When wurtzite GaN co-doped with Ca (8.33% of cation sites) and Zr (8.33% of cation sites) ((0001)-oriented film at -2% biaxial strain, single Ga₄₀Ca₄Zr₄N₄₈ special quasirandom structure) is calculated with PBEsol (remark: not checked against measurements), the electromechanical coupling factor kt² is 1.4 %.

We ran transition-state theory on r2SCAN+rVV10 on Mo(CO)6 adsorbed on a full inhibitor layer of butyl(dimethylamino)dimethylsilane (bound by SiMe2(nBu)(NMe2) → SiC8H20N* + ½ H2; 2.0 per nm²), less one molecule per cell, on bare W(110) (1.48 nm² cell) (remark: not checked against measurements; its electronic state is in doubt; with estimated vibrations) and found that its Arrhenius activation energy of molecular desorption at 250 °C is 0.49 eV, its log10(A_des / s⁻¹) for molecular desorption at 250 °C is 16.4, its log10 of the first-order rate constant for molecular desorption in s⁻¹ at 150 °C is 10.6, its log10 of the first-order rate constant for molecular desorption in s⁻¹ at 250 °C is 11.7 and its log10 of the first-order rate constant for molecular desorption in s⁻¹ at 350 °C is 12.5.

When an adlayer of acac on Cu(111) (1.41 nm² cell, acac: acetylacetonate) is calculated with rev-vdW-DF2 (remark: not checked against measurements), the mean formation energy per adsorbate at 5.0 per nm², referenced to CH₄(g), H₂O(g) and H₂(g) is 5.55 eV.

When a Ga atom (bonded to 4 O; 2.95 Å from the defect) at an O vacancy (charge 0; the missing O was bonded to 3 In and 1 Zn; nearest metals In at 1.3 Å, In at 2.1 Å, Zn at 2.2 Å, In at 2.9 Å and Ga at 3.0 Å) in non-crystalline InGaZnO₄ is calculated with r2SCAN (remark: not checked against measurements; a learned potential made the glass; with the core hole its sign may differ), the Ga 1s XPS binding energy shift (initial-state approximation) referenced to the mean of all Ga sites in the defect-free film is 0.18 eV and the change in the atom's initial-state Ga 1s binding energy on introducing the defect is 0.22 eV.

We ran RPBE ΔSCF on r2SCAN+rVV10 geometries on an In atom (in CH3In; bonded to C, and to 3 Ru of the surface) of reacted InMe3 (split into CH3In (on Ru) and 2 × CH3 (on Ru)) on bare Ru(0001) surface (coverage 0.99 × 10¹⁴ cm⁻²) (remark: not checked against measurements; other products may be lower) and found that its core-level In 3d5/2 binding-energy shift (relative to In bonded to 3 C in gaseous InMe3, after adding the adsorbate-free surface's work function) is -1.80 eV.

We ran ωB97M-V//ωB97X-D3(BJ) on gaseous Hf(MeCp)2(OMe) (name: methoxobis(methylcyclopentadienyl)hafnium) (remark: not checked against measurements) and found that its first vertical ionization energy is 5.32 eV and its adiabatic ionization potential is 5.25 eV.

When H₂O/Cu₂O(111), clean surface (0.81 intact molecules per nm²) is calculated with HSE06-D3//r2SCAN+rVV10, the E_slab+ads − E_slab − E_ads,free is -1.07 eV.

When a shorted FeCAP made of (001)-oriented Pca21 Hf₀.₅Zr₀.₅O₂ and W(110) electrodes (8 cation planes thick, ordered alloy, bcc W strained to fit the film, abrupt single-domain model, polarization counted from cubic fluorite, with W in place of all the outermost cations and 1 O added for each outermost cation at its top interface, polarized away from the top interface, planes counted from the interface that the polarization points away from) is calculated with r2SCAN+rVV10 (remark: not checked against measurements; the film became distorted at an interface), the cation ⟨q_Bader⟩ in cation layer 7 is 2.66 e and the cation ⟨q_Bader⟩ in cation layer 8 is 2.31 e.

When SiCl4 adsorbed on fluorinated rutile GeO2(110), with 5.6 terminal F and 5.6 bridging F per nm² (coverage 0.93 per nm², intact) is calculated with HSE06-D3//r2SCAN+rVV10 (remark: not checked against measurements; depends on the slab's thickness), the E_slab+ads − E_slab − E_ads,free is -0.45 eV.

When a C atom (bonded to 2 H, C and Al, and to Al of the surface) of intact adsorbed AlEt3 on clean α-Al₂O₃(0001) (coverage 0.73 × 10¹⁴ cm⁻²) is calculated with HSE06 ΔSCF on r2SCAN+rVV10 geometries (remark: its lab check passed, but had no case like this; at best metastable, as a reacted form is lower), the C 1s binding energy (referenced to the vacuum level of the adsorbate-free surface, calibrated to one measured line) is 289.15 eV.

When antipolar orthorhombic (Pbca) ZrO2 with Ce on 6.25% of the cation sites (clamped to the polar phase's (111) plane at -1% biaxial strain, in its own lowest orientation, one quasi-random Zr30Ce2O64 cell) is calculated with r2SCAN+rVV10, the average Bader charge of Ce is 2.41 e, the average Bader charge of Zr is 2.69 e and the average Bader charge of O is -1.34 e.

When the recoil ejection of Se from the surface of WSe₂ monolayer (kick 25° from the outward normal at a random open azimuth to the Se atom, which has 3 Se-W bonds to the surface and is outermost, 1.51 nm² cell at 0 K, one trajectory after a recoil of 6.472 eV) is calculated with r2SCAN molecular dynamics, the instantaneous E_k of Se in the surface-normal direction at 244.56 fs is 0.35 eV.

When Pt(MeCp)Me3 adsorbed on Ir(111), with a quarter layer of O in fcc hollows (2×2) (0.98 intact molecules per nm²) is calculated with r2SCAN+rVV10, the total Bader charge summed over the adsorbate atoms, net of nuclear charge is 0.35 e and the Φ(with adsorbate) − Φ(without adsorbate) is -1.61 eV.

When a V_O+2H complex in a-In₂O₃ (site mean) is calculated with r2SCAN + transition-state theory (remark: a learned potential made the glass; not checked against measurements; in r2SCAN it would probably ionise first at some sites), the log10 of the hop rate (s⁻¹) for the lowest-barrier H jump between metal atoms, charge state 0, 100 °C is 3.3, the log10 of the hop rate (s⁻¹) for the lowest-barrier H jump between metal atoms, charge state 0, 250 °C is 6.0 and the log10 of the hop rate (s⁻¹) for the lowest-barrier H jump between metal atoms, charge state 0, 400 °C is 7.5.

When the reaction CO2* → CO* + O* on Al/Sc-terminated Al3Sc(111) is calculated with optB88-vdW//rev-vdW-DF2 (remark: the same calculation in rev-vdW-DF2 missed its lab check), the reaction barrier measured from the adsorbed reactant is 0.32 eV and the E_a,app (from the gas-phase reactant) is -1.03 eV.

When the polar Pca2₁ phase of ZrO₂ with 3.12 cat.% Ca and compensating vacancies on 1.56% of O sites (cell relaxed to zero stress, single Zr₃₁CaO₆₃ SQS, all units switched together via the tetragonal structure) is calculated with LDA (remark: the same calculation in r2SCAN+rVV10 missed its lab check; real films switch at far lower fields), the intrinsic coercive field for forward switching, from the steepest slope of the energy path is 7.3 MV/cm and the intrinsic coercive field from the maximum slope of the switching path, backward is 7.2 MV/cm.